DFT results

Task: estimate the r2SCAN+rVV10 result for CdC2O4 (P21/c).
Answer: total magnetic moment per atom 0.00 μB/atom

Task: estimate the vdW-DF-cx result for BaSSe (Cc).
Answer: total magnetic moment per atom 0.00 μB/atom

Task: estimate the HSE06+D3 result for YCuTe2 (P63mc).
Answer: total magnetic moment per atom 0.00 μB/atom

Q: What does r2SCAN+rVV10 give for ClF₂Rb (I4/mcm)?
A: The total magnetic moment per atom is 0.00 μB/atom.

Task: estimate the HSE06 result for SrZnSbF (P4/nmm).
Answer: total magnetic moment per atom 0.00 μB/atom

Task: estimate the r2SCAN result for AgInGeSe4 (Pnma).
Answer: total magnetic moment per atom 0.00 μB/atom

Q: What does r2SCAN give for KNaAu2H6 (P4/m)?
A: The total magnetic moment per atom is 0.00 μB/atom.

Q: What does r2SCAN give for antiperovskite OPbSr₃?
A: The total magnetic moment per atom is 0.00 μB/atom.